Relaxed structures from a DFT study of Fe on Ga's site at the threading edge (a-type) dislocation in GaN (P63mc)

They can include metastable forms and reference structures, such as a clean host or a free molecule. Learned potentials proposed many of the starting structures, and made any amorphous part.

The defect in the dipole's cell (FeGa339N340, charge +1, net moment 4 μB), relaxed in r2SCAN:
680
Lattice="27.1075 0 -0.0001 1.6682 27.6389 -0.0003 0 0 10.3674" pbc="T T T"
Ga 19.479 0.195 0.003
Ga 22.839 0.231 0.002
Ga 16.116 0.286 0.003
Ga 26.238 0.378 0.002
Ga 12.715 0.481 0.002
Ga 2.539 0.55 0.001
Ga 5.941 0.691 0.001
Ga 9.312 0.666 0.001
Ga 7.633 3.455 -0.001
Ga 21.158 13.882 -0.001
Ga 19.666 16.662 0.001
Ga 25.576 16.992 0.003
Ga 1.463 17.224 0.001
Ga 13.756 17.235 0
Ga 4.518 17.373 -0.001
Ga 10.707 17.377 -0.001
Ga 23.868 19.74 0.004
Ga 18.464 19.756 0.006
Ga 26.872 19.939 0.006
Ga 15.451 19.961 0.003
Ga 2.872 20.084 0.001
Ga 12.348 20.101 0.001
Ga 6.03 20.166 -0.001
Ga 9.198 20.172 -0.001
Ga 24.722 22.536 0.016
Ga 17.558 22.571 0.016
Ga 28.113 22.72 0.005
Ga 4.327 22.849 0.001
Ga 14.19 22.764 0.004
Ga 7.614 22.905 0
Ga 10.892 22.877 0.001
Ga 19.431 25.138 0.011
Ga 22.844 25.111 0.01
Ga 16.005 25.346 0.006
Ga 26.28 25.282 0.007
Ga 2.575 25.456 0.003
Ga 12.62 25.531 0.002
Ga 5.945 25.586 0.001
Ga 9.28 25.616 0.001
Ga 21.185 19.195 0.147
Ga 21.111 22.338 0.056
N 18.025 8.422 1.945
N 21.158 8.375 1.945
N 24.297 8.425 1.945
N 14.93 8.562 1.945
N 27.403 8.569 1.943
N 3.317 8.796 1.934
N 11.913 8.778 1.936
N 6.134 9.194 1.884
N 9.096 9.176 1.887
N 19.626 11.169 1.937
N 22.694 11.166 1.937
N 16.587 11.305 1.938
N 25.739 11.3 1.938
N 1.625 11.534 1.936
N 13.599 11.531 1.937
N 4.56 11.829 1.92
N 10.668 11.819 1.921
N 7.618 11.943 1.915
N 21.159 13.91 1.927
N 18.146 14.03 1.931
N 24.178 14.013 1.93
N 15.179 14.289 1.938
N 27.147 14.279 1.938
N 3.019 14.524 1.934
N 12.204 14.524 1.934
N 6.071 14.66 1.931
N 9.159 14.66 1.931
N 19.679 16.709 1.916
N 22.647 16.683 1.906
N 16.759 17.042 1.94
N 25.565 17.017 1.941
N 1.453 17.244 1.941
N 13.765 17.256 1.941
N 4.512 17.384 1.94
N 7.614 17.433 1.94
N 10.713 17.39 1.94
N 21.18 19.473 1.939
N 18.431 19.778 1.935
N 23.903 19.754 1.929
N 26.89 19.948 1.944
N 15.432 19.974 1.944
N 2.879 20.085 1.946
N 12.341 20.105 1.946
N 6.031 20.164 1.947
N 9.196 20.171 1.947
N 19.48 0.167 1.97
N 22.834 0.199 1.968
N 16.123 0.254 1.97
N 26.232 0.339 1.965
N 12.722 0.447 1.969
N 2.535 0.514 1.966
N 9.315 0.641 1.972
N 5.941 0.666 1.971
N 17.838 2.914 1.962
N 21.152 2.885 1.961
N 24.482 2.943 1.961
N 14.497 3.031 1.964
N 0.749 3.079 1.962
N 11.095 3.232 1.969
N 4.168 3.268 1.967
N 7.634 3.443 1.982
N 19.527 5.62 1.955
N 22.787 5.626 1.955
N 16.263 5.694 1.957
N 26.068 5.711 1.956
N 12.961 5.847 1.962
N 2.286 5.873 1.96
N 5.702 6.147 1.971
N 9.558 6.12 1.973
N 21.129 22.314 2.01
N 17.566 22.539 1.978
N 24.715 22.5 1.977
N 14.19 22.744 1.963
N 28.113 22.694 1.962
N 4.326 22.829 1.958
N 7.613 22.889 1.957
N 10.891 22.861 1.959
N 19.439 25.108 1.981
N 22.84 25.081 1.98
N 26.272 25.243 1.97
N 16.014 25.311 1.971
N 2.571 25.421 1.964
N 12.625 25.505 1.967
N 5.942 25.559 1.964
N 9.281 25.593 1.965
Ga 22.63 18.479 2.548
Ga 19.489 2.022 2.593
Ga 22.827 2.05 2.592
Ga 16.146 2.108 2.593
Ga 26.198 2.179 2.593
Ga 12.758 2.296 2.595
Ga 2.495 2.355 2.595
Ga 5.926 2.528 2.598
Ga 9.334 2.504 2.598
Ga 21.157 4.728 2.59
Ga 17.877 4.758 2.59
Ga 24.446 4.784 2.59
Ga 0.662 4.915 2.59
Ga 14.576 4.874 2.59
Ga 4.056 5.107 2.594
Ga 11.201 5.075 2.595
Ga 7.642 5.31 2.634
Ga 16.428 7.533 2.591
Ga 19.576 7.459 2.591
Ga 22.743 7.464 2.59
Ga 25.9 7.547 2.59
Ga 1.902 7.695 2.591
Ga 13.33 7.675 2.592
Ga 4.912 7.909 2.59
Ga 10.319 7.889 2.592
Ga 21.159 10.204 2.59
Ga 18.066 10.255 2.591
Ga 24.255 10.256 2.59
Ga 15.019 10.401 2.59
Ga 27.311 10.406 2.589
Ga 3.198 10.635 2.585
Ga 12.03 10.622 2.586
Ga 6.114 10.983 2.583
Ga 9.114 10.97 2.584
Ga 19.621 12.986 2.587
Ga 22.696 12.982 2.587
Ga 16.588 13.135 2.588
Ga 25.738 13.126 2.588
Ga 1.609 13.375 2.586
Ga 13.614 13.375 2.586
Ga 4.581 13.639 2.587
Ga 10.646 13.632 2.587
Ga 7.615 13.741 2.586
Ga 21.157 15.707 2.579
Ga 18.126 15.844 2.584
Ga 24.197 15.822 2.583
Ga 15.188 16.132 2.587
Ga 27.141 16.118 2.588
Ga 3.024 16.349 2.589
Ga 12.199 16.351 2.589
Ga 6.076 16.478 2.589
Ga 9.153 16.478 2.589
Ga 19.71 18.512 2.559
Ga 16.857 18.885 2.593
Ga 25.471 18.857 2.588
Ga 1.376 19.076 2.592
Ga 13.843 19.091 2.591
Ga 4.477 19.212 2.59
Ga 10.749 19.219 2.59
Ga 7.615 19.26 2.589
Ga 19.21 21.502 2.581
Ga 23.058 21.462 2.571
Ga 26.493 21.75 2.584
Ga 15.799 21.782 2.585
Ga 2.709 21.909 2.588
Ga 12.501 21.932 2.588
Ga 5.986 21.994 2.589
Ga 9.242 22.003 2.589
Ga 21.135 24.188 2.596
Ga 24.601 24.336 2.593
Ga 17.674 24.379 2.594
Ga 28.023 24.524 2.592
Ga 14.271 24.581 2.592
Ga 4.288 24.664 2.591
Ga 7.617 24.727 2.591
Ga 10.931 24.699 2.592
Ga 22.828 26.948 2.594
Ga 19.455 26.975 2.594
Ga 26.233 27.086 2.593
Ga 16.05 27.16 2.594
Ga 2.536 27.258 2.593
Ga 5.933 27.404 2.593
Ga 9.29 27.443 2.593
Ga 12.65 27.354 2.594
Ga 7.609 8.457 2.715
N 21.157 4.743 4.548
N 17.88 4.772 4.549
N 24.443 4.802 4.547
N 0.655 4.937 4.548
N 16.437 7.529 4.536
N 19.578 7.461 4.538
N 22.741 7.468 4.537
N 25.891 7.547 4.535
N 1.881 7.686 4.53
N 13.349 7.662 4.532
N 4.875 7.883 4.519
N 10.353 7.861 4.522
N 7.607 8.16 4.507
N 18.062 10.245 4.531
N 21.159 10.2 4.531
N 24.259 10.248 4.531
N 15.013 10.383 4.531
N 27.317 10.391 4.53
N 3.205 10.617 4.525
N 12.022 10.601 4.527
N 6.128 10.941 4.501
N 9.099 10.926 4.503
N 19.614 12.974 4.524
N 22.702 12.972 4.524
N 16.573 13.116 4.526
N 25.752 13.11 4.527
N 1.623 13.356 4.529
N 13.6 13.353 4.529
N 4.594 13.618 4.52
N 10.631 13.608 4.521
N 7.615 13.721 4.516
N 21.155 15.689 4.508
N 18.111 15.822 4.517
N 24.211 15.802 4.516
N 15.183 16.112 4.531
N 27.144 16.101 4.531
N 3.03 16.334 4.531
N 12.192 16.334 4.531
N 6.078 16.466 4.529
N 9.149 16.465 4.529
N 22.664 18.425 4.462
N 19.681 18.461 4.48
N 25.454 18.84 4.536
N 16.876 18.866 4.539
N 1.363 19.065 4.542
N 13.854 19.078 4.541
N 4.472 19.208 4.539
N 10.753 19.213 4.539
N 7.615 19.258 4.539
N 5.983 22.005 4.549
N 9.245 22.012 4.549
N 19.489 2.039 4.557
N 16.145 2.129 4.557
N 22.827 2.071 4.555
N 26.198 2.209 4.554
N 12.757 2.324 4.56
N 2.495 2.388 4.558
N 9.331 2.526 4.569
N 5.927 2.551 4.568
N 14.582 4.891 4.551
N 4.05 5.133 4.558
N 11.206 5.098 4.56
N 7.638 5.322 4.593
N 19.222 21.515 4.572
N 23.056 21.476 4.565
N 15.813 21.79 4.559
N 26.479 21.759 4.559
N 2.7 21.92 4.552
N 12.51 21.94 4.552
N 21.134 24.189 4.58
N 17.675 24.402 4.566
N 24.598 24.361 4.564
N 14.273 24.603 4.559
N 28.019 24.551 4.557
N 4.287 24.687 4.555
N 7.618 24.746 4.554
N 10.932 24.718 4.555
N 19.454 26.992 4.565
N 22.828 26.964 4.565
N 26.233 27.116 4.558
N 16.048 27.187 4.561
N 2.536 27.29 4.557
N 5.935 27.431 4.559
N 12.647 27.379 4.561
N 9.29 27.465 4.56
Ga 23.866 19.735 5.147
Ga 19.479 0.194 5.186
Ga 22.838 0.231 5.186
Ga 16.117 0.286 5.186
Ga 26.237 0.377 5.185
Ga 12.715 0.481 5.186
Ga 2.539 0.55 5.185
Ga 5.941 0.691 5.184
Ga 9.312 0.666 5.185
Ga 17.838 2.936 5.182
Ga 21.154 2.907 5.182
Ga 24.485 2.97 5.181
Ga 0.75 3.112 5.181
Ga 14.495 3.058 5.182
Ga 4.169 3.304 5.181
Ga 11.092 3.265 5.181
Ga 7.633 3.455 5.183
Ga 19.528 5.63 5.179
Ga 22.786 5.637 5.178
Ga 16.267 5.702 5.177
Ga 26.065 5.723 5.176
Ga 2.28 5.886 5.171
Ga 12.967 5.856 5.173
Ga 9.555 6.145 5.169
Ga 5.705 6.176 5.168
Ga 18.024 8.413 5.181
Ga 21.158 8.369 5.18
Ga 24.297 8.417 5.18
Ga 14.932 8.545 5.181
Ga 27.4 8.555 5.18
Ga 3.31 8.773 5.177
Ga 11.92 8.754 5.179
Ga 6.164 9.137 5.155
Ga 9.062 9.117 5.157
Ga 22.698 11.149 5.181
Ga 19.62 11.151 5.181
Ga 16.574 11.283 5.181
Ga 25.751 11.279 5.181
Ga 1.637 11.51 5.177
Ga 13.586 11.505 5.178
Ga 4.581 11.8 5.173
Ga 10.646 11.788 5.173
Ga 7.617 11.917 5.171
Ga 21.158 13.883 5.178
Ga 18.128 14 5.18
Ga 24.193 13.986 5.181
Ga 15.16 14.262 5.179
Ga 27.166 14.253 5.178
Ga 3.038 14.501 5.179
Ga 12.185 14.499 5.179
Ga 6.079 14.644 5.178
Ga 9.151 14.643 5.178
Ga 22.657 16.638 5.174
Ga 19.663 16.659 5.179
Ga 16.746 17.015 5.181
Ga 25.576 16.991 5.177
Ga 1.463 17.223 5.184
Ga 13.755 17.234 5.183
Ga 4.519 17.373 5.183
Ga 7.614 17.425 5.182
Ga 10.706 17.377 5.183
Ga 21.185 19.205 5.206
Ga 18.464 19.754 5.183
Ga 26.873 19.941 5.186
Ga 15.447 19.964 5.186
Ga 2.873 20.085 5.185
Ga 12.346 20.102 5.185
Ga 6.03 20.166 5.184
Ga 9.197 20.173 5.184
Ga 21.112 22.332 5.225
Ga 24.719 22.531 5.188
Ga 17.56 22.568 5.19
Ga 28.112 22.72 5.186
Ga 4.327 22.849 5.184
Ga 14.19 22.764 5.185
Ga 7.614 22.905 5.184
Ga 10.892 22.877 5.184
Ga 19.432 25.137 5.193
Ga 22.844 25.11 5.193
Ga 16.006 25.346 5.189
Ga 26.278 25.281 5.188
Ga 2.575 25.456 5.186
Ga 12.62 25.531 5.186
Ga 5.945 25.586 5.185
Ga 9.28 25.616 5.185
N 21.262 19.394 7.043
N 26.232 0.338 7.149
N 2.535 0.513 7.149
N 17.839 2.913 7.146
N 21.152 2.884 7.145
N 24.482 2.942 7.145
N 14.498 3.03 7.148
N 0.749 3.079 7.146
N 19.527 5.62 7.139
N 22.787 5.626 7.138
N 16.263 5.694 7.141
N 26.068 5.711 7.14
N 12.961 5.847 7.146
N 2.286 5.874 7.144
N 18.024 8.422 7.129
N 21.158 8.374 7.129
N 24.297 8.425 7.128
N 14.93 8.562 7.128
N 27.402 8.571 7.127
N 3.317 8.797 7.117
N 11.913 8.778 7.12
N 6.134 9.195 7.068
N 9.096 9.176 7.071
N 19.625 11.167 7.12
N 22.694 11.165 7.12
N 16.587 11.305 7.122
N 25.736 11.304 7.122
N 1.623 11.535 7.12
N 13.599 11.532 7.121
N 4.559 11.83 7.104
N 10.668 11.819 7.105
N 7.617 11.943 7.099
N 21.158 13.904 7.108
N 18.148 14.029 7.114
N 24.169 14.023 7.114
N 15.182 14.292 7.122
N 27.143 14.28 7.121
N 3.016 14.525 7.118
N 12.205 14.525 7.118
N 6.07 14.661 7.114
N 9.159 14.66 7.115
N 19.685 16.702 7.098
N 22.62 16.71 7.095
N 16.77 17.043 7.122
N 25.551 17.012 7.119
N 1.443 17.244 7.125
N 13.771 17.257 7.124
N 4.508 17.384 7.124
N 7.613 17.433 7.123
N 10.715 17.39 7.124
N 18.523 19.765 7.123
N 23.82 19.765 7.114
N 26.839 19.941 7.13
N 15.466 19.971 7.129
N 2.861 20.083 7.131
N 12.353 20.104 7.132
N 6.026 20.163 7.131
N 9.198 20.17 7.132
N 14.192 22.742 7.146
N 28.107 22.688 7.145
N 4.324 22.827 7.142
N 7.613 22.888 7.141
N 10.892 22.86 7.143
N 2.569 25.418 7.147
N 5.941 25.558 7.148
N 9.281 25.592 7.149
N 19.48 0.165 7.153
N 22.833 0.196 7.152
N 16.124 0.252 7.154
N 12.722 0.446 7.152
N 9.316 0.641 7.156
N 5.94 0.666 7.155
N 11.095 3.232 7.153
N 4.168 3.268 7.151
N 7.634 3.442 7.165
N 5.702 6.147 7.155
N 9.558 6.12 7.157
N 21.134 22.289 7.191
N 17.567 22.533 7.156
N 24.711 22.495 7.155
N 19.441 25.1 7.164
N 22.839 25.074 7.164
N 26.272 25.24 7.152
N 16.015 25.309 7.154
N 12.626 25.503 7.15
Fe 22.624 18.516 7.739
Ga 19.489 2.02 7.776
Ga 22.826 2.048 7.776
Ga 16.146 2.106 7.776
Ga 26.198 2.179 7.776
Ga 12.758 2.295 7.779
Ga 2.495 2.355 7.778
Ga 5.926 2.528 7.781
Ga 9.334 2.504 7.782
Ga 21.157 4.728 7.774
Ga 17.877 4.758 7.774
Ga 24.446 4.783 7.773
Ga 0.662 4.915 7.774
Ga 14.576 4.873 7.774
Ga 4.056 5.107 7.778
Ga 11.202 5.074 7.779
Ga 7.642 5.31 7.817
Ga 16.428 7.532 7.775
Ga 19.576 7.459 7.774
Ga 22.743 7.464 7.774
Ga 25.9 7.547 7.774
Ga 1.902 7.696 7.774
Ga 13.33 7.675 7.776
Ga 4.912 7.909 7.774
Ga 10.319 7.889 7.775
Ga 21.159 10.203 7.774
Ga 18.066 10.253 7.774
Ga 24.255 10.255 7.774
Ga 15.019 10.401 7.774
Ga 27.309 10.408 7.773
Ga 3.197 10.636 7.769
Ga 12.03 10.622 7.769
Ga 6.113 10.983 7.767
Ga 9.114 10.97 7.768
Ga 19.619 12.982 7.772
Ga 22.694 12.979 7.772
Ga 16.588 13.135 7.772
Ga 25.733 13.131 7.772
Ga 1.607 13.376 7.769
Ga 13.616 13.376 7.769
Ga 4.579 13.64 7.771
Ga 10.646 13.633 7.771
Ga 7.615 13.742 7.77
Ga 21.152 15.693 7.769
Ga 18.127 15.84 7.77
Ga 24.181 15.831 7.773
Ga 15.194 16.135 7.772
Ga 27.133 16.116 7.773
Ga 3.019 16.351 7.773
Ga 12.203 16.353 7.773
Ga 6.074 16.479 7.772
Ga 9.153 16.479 7.772
Ga 19.757 18.474 7.778
Ga 25.44 18.831 7.787
Ga 16.894 18.881 7.774
Ga 1.354 19.074 7.775
Ga 13.86 19.09 7.774
Ga 4.468 19.212 7.773
Ga 10.755 19.219 7.773
Ga 7.614 19.261 7.773
Ga 19.193 21.526 7.784
Ga 23.051 21.528 7.784
Ga 15.798 21.784 7.774
Ga 26.49 21.752 7.776
Ga 2.707 21.908 7.773
Ga 12.503 21.932 7.773
Ga 5.985 21.993 7.773
Ga 9.242 22.002 7.773
Ga 21.133 24.184 7.781
Ga 24.604 24.34 7.778
Ga 17.672 24.378 7.778
Ga 28.022 24.521 7.776
Ga 14.271 24.58 7.777
Ga 4.287 24.662 7.775
Ga 7.617 24.726 7.775
Ga 10.931 24.699 7.776
Ga 22.827 26.946 7.778
Ga 19.456 26.973 7.778
Ga 26.233 27.085 7.777
Ga 16.051 27.159 7.778
Ga 2.535 27.256 7.777
Ga 5.933 27.404 7.777
Ga 9.29 27.442 7.777
Ga 12.65 27.353 7.778
Ga 7.609 8.458 7.898
N 22.644 18.442 9.647
N 19.489 2.039 9.74
N 16.145 2.129 9.741
N 22.827 2.072 9.739
N 26.198 2.21 9.737
N 12.756 2.324 9.744
N 2.495 2.388 9.742
N 21.157 4.743 9.731
N 17.88 4.772 9.732
N 24.443 4.802 9.731
N 0.655 4.938 9.732
N 14.582 4.891 9.734
N 4.05 5.133 9.742
N 11.206 5.098 9.743
N 16.437 7.529 9.72
N 19.578 7.461 9.721
N 22.741 7.468 9.721
N 25.891 7.547 9.719
N 1.881 7.686 9.713
N 13.349 7.662 9.716
N 4.875 7.883 9.703
N 10.353 7.861 9.705
N 7.607 8.16 9.691
N 18.062 10.245 9.715
N 21.159 10.2 9.715
N 24.259 10.248 9.715
N 15.013 10.383 9.715
N 27.317 10.391 9.713
N 3.205 10.617 9.709
N 12.022 10.601 9.71
N 6.128 10.941 9.685
N 9.099 10.926 9.687
N 19.615 12.975 9.708
N 22.701 12.972 9.708
N 16.574 13.117 9.71
N 25.751 13.111 9.709
N 1.622 13.356 9.712
N 13.6 13.353 9.713
N 4.594 13.618 9.704
N 10.631 13.609 9.704
N 7.615 13.722 9.7
N 21.156 15.688 9.693
N 18.115 15.824 9.701
N 24.21 15.804 9.698
N 15.185 16.112 9.715
N 27.142 16.101 9.715
N 3.029 16.334 9.714
N 12.193 16.334 9.714
N 6.078 16.466 9.712
N 9.149 16.466 9.712
N 19.709 18.471 9.676
N 25.446 18.838 9.717
N 16.883 18.865 9.713
N 1.36 19.065 9.721
N 13.857 19.077 9.722
N 4.471 19.207 9.722
N 10.754 19.213 9.722
N 7.615 19.258 9.721
N 15.813 21.79 9.744
N 26.48 21.759 9.745
N 2.7 21.92 9.736
N 12.51 21.94 9.736
N 5.983 22.005 9.732
N 9.245 22.012 9.732
N 17.674 24.404 9.748
N 24.601 24.364 9.747
N 14.273 24.603 9.742
N 28.019 24.551 9.74
N 4.287 24.687 9.738
N 7.618 24.746 9.738
N 10.932 24.718 9.739
N 19.454 26.992 9.748
N 22.828 26.965 9.748
N 26.234 27.117 9.742
N 16.048 27.188 9.744
N 2.536 27.29 9.74
N 5.935 27.431 9.743
N 12.647 27.379 9.745
N 9.29 27.465 9.744
N 9.331 2.527 9.752
N 5.927 2.551 9.752
N 7.638 5.322 9.776
N 19.214 21.524 9.762
N 23.064 21.49 9.758
N 21.134 24.19 9.76
Ga 6.164 9.137 10.339
Ga 9.062 9.117 10.341
Ga 17.838 2.936 10.366
Ga 21.154 2.907 10.366
Ga 24.485 2.97 10.365
Ga 0.751 3.112 10.364
Ga 14.495 3.058 10.365
Ga 4.169 3.304 10.364
Ga 11.092 3.265 10.365
Ga 19.528 5.63 10.363
Ga 22.786 5.637 10.362
Ga 16.267 5.702 10.361
Ga 26.065 5.723 10.36
Ga 2.28 5.886 10.354
Ga 12.966 5.856 10.356
Ga 9.555 6.145 10.353
Ga 5.705 6.177 10.352
Ga 18.024 8.413 10.364
Ga 21.158 8.369 10.364
Ga 24.297 8.417 10.364
Ga 14.932 8.545 10.364
Ga 27.4 8.555 10.363
Ga 3.31 8.774 10.361
Ga 11.92 8.754 10.363
Ga 22.698 11.149 10.365
Ga 19.62 11.151 10.365
Ga 16.575 11.283 10.365
Ga 25.751 11.279 10.364
Ga 1.637 11.51 10.361
Ga 13.586 11.505 10.361
Ga 4.581 11.8 10.356
Ga 10.646 11.788 10.357
Ga 7.617 11.917 10.354
Ga 18.129 14.002 10.366
Ga 24.193 13.986 10.366
Ga 15.16 14.262 10.362
Ga 27.166 14.253 10.363
Ga 3.038 14.501 10.363
Ga 12.185 14.499 10.363
Ga 6.079 14.644 10.361
Ga 9.151 14.643 10.361
Ga 22.658 16.641 10.358
Ga 16.747 17.016 10.366
Ga 7.614 17.425 10.365
